LiZn2Mn3O8 [C2/m] / HSE / sizes of the largest moments within atomic spheres (Mn) 3.32 μB
Rb3Li2YF9 [P-3m1] / HSE / sizes of the largest moments within atomic spheres (F) 0.34 μB
TlAc2CoO6 [P4mm] / HSE / sizes of the largest moments within atomic spheres (Co) 2.88 μB / sizes of the largest moments within atomic spheres (O) 0.31 μB
Ba2RhO4 [I4/mmm] / HSE / sizes of the largest moments within atomic spheres (Rh) 0.49 μB / sizes of the largest moments within atomic spheres (O) 0.15 μB
Fe3PdP8 [P2/m] / HSE / sizes of the largest moments within atomic spheres (Fe) 0.80 μB
Ba2TaS4 [I4/mmm] / HSE / sizes of the largest moments within atomic spheres (Ta) 0.28 μB
Cs3Nb2I9 [P6_3/mmc] / HSE / sizes of the largest moments within atomic spheres (Nb) 0.66 μB
MgAuF6 [C2/c] / HSE / sizes of the largest moments within atomic spheres (Au) 0.43 μB / sizes of the largest moments within atomic spheres (F) 0.20 μB
Li2Fe3VO8 [R-3m] / HSE / sizes of the largest moments within atomic spheres (Fe) 3.99 μB / sizes of the largest moments within atomic spheres (O) 0.19 μB
Ag3ClF4 [Cc] / HSE / sizes of the largest moments within atomic spheres (Ag) 0.54 μB / sizes of the largest moments within atomic spheres (F) 0.15 μB / sizes of the largest moments within atomic spheres (Cl) 0.15 μB
Ta2VO6 [C2/m] / HSE / sizes of the largest moments within atomic spheres (V) 2.27 μB
Mg(VO)2(PO4)2 [C2/m] / HSE / sizes of the largest moments within atomic spheres (V) 0.72 μB / sizes of the largest moments within atomic spheres (O) 0.10 μB
CuMg5O6 [C2/m] / HSE / sizes of the largest moments within atomic spheres (Cu) 0.75 μB
CaCoO3 [C2/c] / HSE / sizes of the largest moments within atomic spheres (Co) 2.40 μB / sizes of the largest moments within atomic spheres (O) 0.15 μB
CeAg3Br8 [R-3m] / HSE / sizes of the largest moments within atomic spheres (Br) 0.18 μB / sizes of the largest moments within atomic spheres (Ag) 0.12 μB
CoTi(SO4)3 [Cc] / HSE / sizes of the largest moments within atomic spheres (Co) 2.66 μB
BaFeBP2O9 [P-1] / HSE / sizes of the largest moments within atomic spheres (Fe) 3.89 μB / sizes of the largest moments within atomic spheres (O) 0.19 μB
Ta2MoSe4S2 [P3m1] / HSE / sizes of the largest moments within atomic spheres (Ta) 0.46 μB
YMnO3 [P2_1/c] / HSE / sizes of the largest moments within atomic spheres (Mn) 3.30 μB [observed: YMnO3 (hexagonal YMnO3 type, P63cm): ordered moment 3.5 μB (for Mn, neutron diffraction)]
Cs2NbBr6 [Fm-3m] / HSE / sizes of the largest moments within atomic spheres (Nb) 0.70 μB
Ag3MgF6 [P2_1/c] / HSE / sizes of the largest moments within atomic spheres (Ag) 0.63 μB
Mg2FeWO6 [P2_1/c] / HSE / sizes of the largest moments within atomic spheres (Fe) 3.37 μB
KAgAlF6 [C2] / HSE / sizes of the largest moments within atomic spheres (Ag) 0.64 μB
Li3MgNi3O8 [P1] / HSE / sizes of the largest moments within atomic spheres (Ni) 0.89 μB
Ca4Fe3CrO10 [P2_1/c] / HSE / sizes of the largest moments within atomic spheres (Fe) 3.97 μB / sizes of the largest moments within atomic spheres (Cr) 2.33 μB / sizes of the largest moments within atomic spheres (O) 0.18 μB
MnV5(PO4)6 [P1] / HSE / sizes of the largest moments within atomic spheres (Mn) 4.10 μB / sizes of the largest moments within atomic spheres (V) 1.75 μB
CoAlF6 [P-1] / HSE / sizes of the largest moments within atomic spheres (Co) 3.25 μB
Zr3TeBr7 [P3m1] / HSE / sizes of the largest moments within atomic spheres (Zr) 0.54 μB
Rb2Ni2PoO6 [C2/m] / HSE / sizes of the largest moments within atomic spheres (Ni) 1.72 μB
CoSiF6 [R-3] / HSE / sizes of the largest moments within atomic spheres (Co) 2.68 μB
Cu2RhTeO6 [P-1] / HSE / sizes of the largest moments within atomic spheres (Cu) 0.55 μB
V2O3F3 [P1] / HSE / sizes of the largest moments within atomic spheres (V) 0.77 μB / sizes of the largest moments within atomic spheres (O) 0.13 μB